Calculated properties

amorphous oxide with a metal composition of In:Ga:Zn = 5:1:6, In atom (neighbours O at 2.01, 2.05, 2.25 and 2.54 Å; nearest metal In at 3.24 Å; 2.13 Å from the defect) with the most spin in its sphere at an O vacancy (charge +1; the missing O was bonded to 2 In and 2 Zn; nearest metals Zn at 2.1 Å, In at 2.1 Å, Zn at 2.2 Å, In at 2.3 Å and Ga at 3.7 Å) | HSE06 on r2SCAN geometries (remark: not checked against measurements; a learned potential made the glass; the structure isn't a minimum in HSE06; it may ionize in a larger cell; this method's Ga and In couplings were 30 to 70% too small in two measured radicals; the isotropic part lacks core polarization; this form is never the stable one in HSE06) | A_iso(¹¹⁵In): 2787 MHz | ¹¹⁵In HFCC (smallest-magnitude principal component): 2718 MHz | principal hyperfine parameter Aii of ¹¹⁵In (second largest in magnitude): 2723 MHz | ¹¹⁵In HFCC (largest-magnitude principal component): 2921 MHz
monoclinic ZrO2(001) after fluorination, with 7.5 bridging F per nm², recoil ejection of ZrF from the surface, kick along the outward normal to the group ZrF as a whole with ligands that it shared with its neighbours, which has 4 Zr-O, 1 Zr-F and 1 F-Zr bonds to the surface and whose Zr lies 1.14 Å below the highest atom, 1.07 nm² cell at 0 K, one trajectory after a recoil of 12.28 eV, the departing fragment being the kicked atoms with any ligands that hung on them, less any that have broken away | r2SCAN molecular dynamics (remark: may be off, as the trajectory didn't conserve energy well) | restoring (binding) force on the ejecting fragment at 13.1 fs: 5.80 eV/Å | restoring (binding) force on the ejecting fragment at 24.33 fs: 4.57 eV/Å | restoring (binding) force on the ejecting fragment at 39.8 fs: 3.84 eV/Å | restoring (binding) force on the ejecting fragment at 56.89 fs: 3.50 eV/Å | restoring (binding) force on the ejecting fragment at 79.88 fs: 3.15 eV/Å | restoring (binding) force on the ejecting fragment at 111.5 fs: 2.55 eV/Å
amorphous In-Zn oxide (In:Zn = 1:2), O atom (bonded to 1 In and 3 Zn; 3.24 Å from the defect) at interstitial H (charge -1; as a hydroxyl; nearest metals In at 2.5 Å, In at 2.6 Å, In at 2.8 Å, In at 2.9 Å and In at 3.3 Å) | LAK on r2SCAN geometries (remark: such values missed their lab check; a learned potential made the glass; metals trap two of the electrons, and in HSE06 such forms are almost never as stable as charge +1; includes a lasting rearrangement of the glass) | ¹⁷O quadrupole coupling C_Q (eQV_zz/h): -2.79 MHz
gas-phase oxidative addition of HF to Ru(C6H6) to form RuH(C6H6)F | transition-state theory with Eckart tunneling on CCSD(T)//ωB97X-D3(BJ) (ωB97X-V for some structures) (remark: the same calculation in ωB97M-V missed its lab check on rates; needs a change of spin, so may be far slower; may be far slower at low pressure; a path in another spin may be far faster; its basis overbinds saddles with such heavy atoms, so the barrier is probably too low) | log10 k (k in cm³ molecule⁻¹ s⁻¹, 100 °C, triplet path, high-pressure limit): -15.8 | log10 k (k in cm³ molecule⁻¹ s⁻¹, 200 °C, triplet path, high-pressure limit): -14.8 | log10 k (k in cm³ molecule⁻¹ s⁻¹, 300 °C, triplet path, high-pressure limit): -14.1 | log10 k (k in cm³ molecule⁻¹ s⁻¹, 400 °C, triplet path, high-pressure limit): -13.6
Ge(001) surface with a 2×1 surface unit cell and Cl termination, neutral Al atom on Ge's site, 1.28 nm² cell | HSE06-D3(BJ)//r2SCAN+rVV10 (remark: r2SCAN+rVV10 missed its lab check) | sixth-layer segregation energy, referenced to the ninth layer, negative if favourable: 0.00 eV | energy of segregation from the ninth to the first atomic layer, with the Cl of that site evolved as ½ Cl2 gas, negative when favourable: 1.60 eV
Al(CH3)3 adsorbed on Mo(321) precovered with 5.4 Al per nm², 1.11 nm² cell | RPBE//rev-vdW-DF2 (remark: the same calculation in rev-vdW-DF2 missed its lab check on clean surfaces; an adsorbed state may be short-lived; it may split as it lands) | Ead (negative = bound): -0.36 eV | change in adsorption energy relative to the clean surface (positive = weaker binding): 0.93 eV
ordered Hf0.5Zr0.5O2 (space group P-1), point defect K(i), an ordered alloy, with the pure elements as reservoirs | HSE06 hybrid DFT (remark: a lower state may be missing; not checked against measurements) | defect formation energy at mid-gap: 4.32 eV | stable charge state q at midgap EF: 1 e | formation energy in the +1 charge state with the Fermi level at the valence band maximum: 1.59 eV | formation energy in the 0 charge state with the Fermi level at the valence band maximum: 6.43 eV
SiO2(101) (α-cristobalite, 4.9 single silanols/nm²), band of the O-H stretch of OH bonded to Hf and Si (one mode per cell) at the reacting site before the step Hf-O-H* + SiMe3(NMe2) → Hf-O-SiMe3* + HNMe2 (earlier: HfCl4 binds at O-H and loses Cl as HCl, then H2O replaces the grafted group's Cl with OH, releasing HCl (three times)), 1.6 nm² cell | DFT (PBEsol) (remark: not checked against measurements; rough, from few k-points) | absolute IR intensity A per cell (E ∥ surface, both directions summed): 180 km/mol
N_O near the a-Al2O3/a-InGaZnO4 interface, 2.7 Å into the amorphous InGaZnO4 from interface 2, at a site bonded to 1 Ga + 2 In + 1 Zn | r2SCAN meta-GGA (remark: one site in one model; a nearby site is lower; a lower state of another sort isn't counted; includes a wider rearrangement of the stack; an unsure charge correction; the same calculation in HSE06 missed its lab check) | effective correlation energy U_eff at charge state +2: 0.53 eV
aqueous-phase Zn–O bond scission by HCl in the Zn(OH)(H2O)2–OIn(OH)2(H2O) cluster model of In-, Ga-, Zn- or Sn-based oxides (IGZO, ITO, etc.), 3 further explicit waters, etchant at 1 mol/L, its parts already together, a path on which the metal first binds the new group | r2SCAN-D4/SMD//B3LYP-D4 (remark: this method missed its lab check; the change with temperature is unreliable; the metal has fewer neighbors than in many solids, so may react far more easily than its film; the metal may hold too few waters; ωB97M-V's barriers on metals are below measured ones; forms with a further bridge, which can be much lower, were left out) | log10(k_Eyring/s⁻¹) per bond at 80 °C with 1 mol/L pre-associated etchant: 6.6
N impurity in a Σ7 [-111](321) symmetric tilt boundary of FCC Ir, interstitial, 3.62 solute atoms per nm² | r2SCAN meta-GGA | shortest nitrogen-iridium distance: 2.01 Å | Bader charge of the N solute: -0.95 e | solute-induced expansion normal to the boundary (relative to the clean boundary): 0.24 Å
monoclinic gallium(III) oxide, point defect Hg(Ga), charge +1, spin 1, on the Ga site with 6 O at a mean 2.00 Å, about Cs symmetry, nucleus: O with 3 Ga at 1.89 to 2.08 Å and 1 Hg at 2.20 Å, 2.2 Å from the atom with the most spin, mean of 2 alike | r2SCAN on HSE06 geometries (remark: in a test radical the isotropic part was over 25% off the all-electron value) | ¹⁷O hyperfine coupling (Axx + Ayy + Azz)/3: -25.4 MHz | ¹⁷O anisotropic hfi parameter (A∥ − a)/2: -16.8 MHz
wurtzite-type AlN with calcium substituted on 8.33% and zirconium on 8.33% of the cation sites, (0001) film at 0% biaxial strain, one quasi-random Al40Ca4Zr4N48 cell, uniform polarization reversal through the layered hexagonal structure | DFT (PBEsol) (remark: the same calculation in r2SCAN+rVV10 missed its lab check; real films switch at far lower fields) | theoretical intrinsic coercivity from the steepest slope of the polarization-reversal path, forward: 28.1 MV/cm | intrinsic switching field from the maximum slope of the energy path, backward: 26.6 MV/cm
Ru_Si defect 5.1 Å beneath the Si/Ti-terminated (0001) surface of Ti5Si3 | rev-vdW-DF2 (remark: this method missed its lab check on pure metals; run without spin, though it may be magnetic) | E_f(Ru_Si) with respect to solid Ru and Si: 1.67 eV
gas-phase dissociative ionization e⁻ + RhCp(CO)(thf) → RhCp(CO) + THF⁺ + 2 e⁻, thf: tetrahydrofuran | r2SCAN-D4//ωB97X-D3(BJ) (remark: not checked against measurements; a ground state's spin is unsure) | thermodynamic energy threshold E_thr at 0 K: 9.98 eV
non-crystalline La2O3, reaction La-O + NH3 → La-NH2 + H-O of one molecule with one La-O bond, at one 2.36 Å bond picked as typical, with the attacked La bonded to 6 O, and the leaving O to 4 La at angles of 100°, 120° and 133° to the bond | transition-state theory on r2SCAN+rVV10 (remark: not checked against measurements; a learned potential made the glass; other bonds change too; the search is unsure in glasses with a metal; includes the molecule's move from another atom, where it may react more easily; the attacked bond doesn't fully break; a higher saddle may lie on the way; no tunnelling or back reaction) | log10 of the rate constant in s⁻¹ from the pre-reaction complex at 400 °C: 8.3 | log10 of the rate constant in s⁻¹ from the pre-reaction complex at 900 °C: 10.4
tantalum diboride (space group P6/mmm), point defect Cr(Ta) | r2SCAN meta-GGA (remark: not checked against measurements; the ideal crystal is unstable in this method) | defect formation energy of dissolved Cr, chemical potentials fixed by bulk Cr and bulk Ta: 0.77 eV
a-InZnO (In:Zn = 1:3), In atom (neighbours O at 2.05, 2.17, 2.19, 2.27 and 2.29 Å; nearest metal Zn at 2.96 Å; 3.04 Å from the defect) at interstitial H (charge +1; as a hydroxyl; nearest metals Zn at 2.3 Å, Zn at 2.5 Å, In at 2.8 Å, In at 2.8 Å and In at 3.0 Å) | HSE06 on r2SCAN geometries (remark: such values missed their lab check, which had only other elements; a learned potential made the glass; includes a lasting rearrangement of the glass; the sign means little, as η is near 1) | ¹¹⁵In quadrupole coupling C_Q (eQV_zz/h): 202 MHz | EFG asymmetry parameter η: 1
fcc Al(111)/TaN(111)/fcc Al(111) junction with 7 atomic layers of N-terminated rock-salt TaN, listed from the bottom up, matched at 16:13:16 surface cells, strained by up to 0.5%, each crystal's close-packed rows turned from the last one's by 14° then 14°, the two leads aligned | r2SCAN meta-GGA (remark: this method missed its lab check; an idealized interface; a layer is distorted or partly rebuilt; counted to the lower form of the bare face) | W_adh between the lower Al slab and TaN: 1.56 J/m2
the reaction CHCHN* → C2H2* + N* on Co/Si-terminated CoSi2(110) | rev-vdW-DF2 (remark: not checked against measurements) | reaction energy with each species adsorbed separately: 0.45 eV
hydrogen interstitial defect in a-In-W-O, In/W = 5/1, charge -1, as a hydroxyl whose O is bonded to In at 2.19 Å, In at 2.23 Å, In at 2.30 Å, with the next O 2.29 Å from H | r2SCAN meta-GGA (remark: a learned potential made the glass; this method's wavenumbers just missed their lab check) | calculated harmonic O-H stretch frequency: 3760 1/cm | bond length d(O-H): 0.965 Å | QB(H): 0.59 e
a-GaZnO (Ga:Zn = 1:2), O atom (neighbours Ga at 1.86 Å (which has 5 O), Zn at 1.97 Å (4 O), Zn at 1.99 Å (4 O), Zn at 2.28 Å (3 O); 2.77 Å from the defect) at interstitial H (charge -1; as H on metal; nearest metals Zn at 1.6 Å, Ga at 2.9 Å, Zn at 3.0 Å, Zn at 3.2 Å and Ga at 3.4 Å) | LAK ΔSCF on r2SCAN geometries (remark: not checked against measurements; a learned potential made the glass; usually not the lowest form at this charge; without the cell's charged background, about 0.2 eV higher per unit of positive charge) | O 1s chemical shift in binding energy, referenced to the average of all O sites in the defect-free film: -0.23 eV
gaseous TaCl4(NiPr2)⁻, doublet, anion of: tetrachloro(diisopropylamido)tantalum | ωB97X-D3(BJ) | largest angle subtended at Ta by Cl and N: 124 °
dissociative electron attachment to gas-phase C2F5CH2OH forming OH⁻ and CF3CF2CH2, parent molecule: 2,2,3,3,3-pentafluoro-1-propanol | CCSD(T)//ωB97X-D3(BJ) (remark: not checked against measurements) | thermodynamic energy threshold E_thr at 0 K: 2.20 eV